DFT results

Task: estimate the DFT (r2SCAN) result for the 121Sb Mössbauer effect in cubic La$_{4}$Rh$_{7}$Sb$_{6}$ [Im$\bar{3}$m, no. 229].
Answer: isomer shift against InSb (Sb) 1.03 mm/s, quadrupole coupling (Sb) -5.51 mm/s, field gradient Vzz (Sb) 12.6 ×10²¹ V/m² and field gradient's asymmetry (Sb) 0.00

Task: estimate the r2SCAN+rVV10 result for the 121Sb Mössbauer effect in monoclinic TlSbP$_{2}$Se$_{6}$ [P2$_{1}$, no. 4].
Answer: isomer shift against InSb (Sb) -6.28 mm/s, quadrupole coupling (Sb) 5.33 mm/s, field gradient Vzz (Sb) -12.2 ×10²¹ V/m² and field gradient's asymmetry (Sb) 0.16

Q: What does DFT (r2SCAN) give for the 121Sb Mössbauer effect in monoclinic Pd$_{3}$Au$_{2}$Sb$_{2}$ [C2/m, no. 12]?
A: The isomer shift against InSb (Sb) is -1.11 mm/s, the quadrupole coupling (Sb) is 2.14 mm/s, the field gradient Vzz (Sb) is -4.89 ×10²¹ V/m² and the field gradient's asymmetry (Sb) is 0.35.

Q: What does r2SCAN+rVV10 give for the 121Sb Mössbauer effect in monoclinic Na$_{2}$CeSbTe$_{4}$ [P2/m, no. 10]?
A: The isomer shift against InSb (Sb) is -7.17 mm/s, the quadrupole coupling (Sb) is -1.08 mm/s, the field gradient Vzz (Sb) is 2.47 ×10²¹ V/m² and the field gradient's asymmetry (Sb) is 0.64.

Q: What does DFT (r2SCAN) give for the 121Sb Mössbauer effect in monoclinic Ba$_{2}$Pd$_{6}$SnSb [C2/m, no. 12]?
A: The isomer shift against InSb (Sb) is 2.18 mm/s, the quadrupole coupling (Sb) is -4.15 mm/s, the field gradient Vzz (Sb) is 9.47 ×10²¹ V/m² and the field gradient's asymmetry (Sb) is 0.54.

Q: What does r2SCAN+rVV10 give for the 121Sb Mössbauer effect in monoclinic ReSbOF$_{9}$ [P2$_{1}$/c, no. 14]?
A: The isomer shift against InSb (Sb) is 9.49 mm/s, the quadrupole coupling (Sb) is 4.95 mm/s, the field gradient Vzz (Sb) is -11.3 ×10²¹ V/m² and the field gradient's asymmetry (Sb) is 0.87.

Q: What does DFT (r2SCAN) give for the 121Sb Mössbauer effect in trigonal AmTiSbO$_{6}$ [P312, no. 149]?
A: The isomer shift against InSb (Sb) is 8.09 mm/s, the quadrupole coupling (Sb) is -0.98 mm/s, the field gradient Vzz (Sb) is 2.24 ×10²¹ V/m² and the field gradient's asymmetry (Sb) is 0.06.

Task: estimate the r2SCAN+rVV10 result for the 121Sb Mössbauer spectrum of RbPbSb [Pnma].
Answer: isomer shift against InSb (Sb) -0.54 mm/s, quadrupole coupling (Sb) 6.19 mm/s, field gradient Vzz (Sb) -14.1 ×10²¹ V/m² and field gradient's asymmetry (Sb) 0.39

Task: estimate the DFT (r2SCAN) result for the 121Sb Mössbauer effect in hexagonal Zr$_{6}$MoSb$_{2}$ [P$\bar{6}$2m, no. 189].
Answer: isomer shift against InSb (Sb) 2.12 mm/s, quadrupole coupling (Sb) -0.39 mm/s, field gradient Vzz (Sb) 0.90 ×10²¹ V/m² and field gradient's asymmetry (Sb) 0.00

Task: estimate the DFT (r2SCAN) result for the 121Sb Mössbauer spectrum of Pd9Zn2Sb [P4/mmm].
Answer: isomer shift against InSb (Sb) 0.28 mm/s, quadrupole coupling (Sb) -0.53 mm/s, field gradient Vzz (Sb) 1.21 ×10²¹ V/m² and field gradient's asymmetry (Sb) 0.00

Q: What does DFT (r2SCAN) give for the 121Sb Mössbauer effect in tetragonal ScMg$_{2}$Sb [P4/mmm, no. 123]?
A: The isomer shift against InSb (Sb) is 1.28 mm/s, the quadrupole coupling (Sb) is -5.54 mm/s, the field gradient Vzz (Sb) is 12.6 ×10²¹ V/m² and the field gradient's asymmetry (Sb) is 0.03.

Task: estimate the r2SCAN+rVV10 result for the 121Sb Mössbauer effect in rhombohedral InSbTe$_{3}$ [R3m, no. 160].
Answer: isomer shift against InSb (Sb) -5.91 mm/s, quadrupole coupling (Sb) -0.16 mm/s, field gradient Vzz (Sb) 0.37 ×10²¹ V/m² and field gradient's asymmetry (Sb) 0.00

Task: estimate the DFT (r2SCAN) result for the 121Sb Mössbauer effect in tetragonal La$_{8}$Si$_{5}$Sb [I$\bar{4}$, no. 82].
Answer: isomer shift against InSb (Sb) 1.13 mm/s, quadrupole coupling (Sb) -2.70 mm/s, field gradient Vzz (Sb) 6.17 ×10²¹ V/m² and field gradient's asymmetry (Sb) 0.00

Q: What does DFT (r2SCAN) give for the 121Sb Mössbauer effect in tetragonal ScSbSe [P4/nmm, no. 129]?
A: The isomer shift against InSb (Sb) is -1.40 mm/s, the quadrupole coupling (Sb) is 12.58 mm/s, the field gradient Vzz (Sb) is -28.7 ×10²¹ V/m² and the field gradient's asymmetry (Sb) is 0.00.

Q: What does DFT (r2SCAN) give for the 121Sb Mössbauer effect in tetragonal Pd$_{7}$ZnSb$_{2}$Te$_{2}$ [I4/mmm, no. 139]?
A: The isomer shift against InSb (Sb) is -0.31 mm/s, the quadrupole coupling (Sb) is 8.43 mm/s, the field gradient Vzz (Sb) is -19.2 ×10²¹ V/m² and the field gradient's asymmetry (Sb) is 0.00.

Task: estimate the DFT (r2SCAN) result for the 121Sb Mössbauer effect in tetragonal Ag$_{5}$Sb$_{4}$ [I4/mmm, no. 139].
Answer: isomer shift against InSb (Sb) -3.46 mm/s, quadrupole coupling (Sb) -4.28 mm/s, field gradient Vzz (Sb) 9.76 ×10²¹ V/m² and field gradient's asymmetry (Sb) 0.08